Simulation summary

Calculations on Bi3InSe3Te3 [R3m] with optB86b-vdW yield a calculated bandgap of 0.4 eV.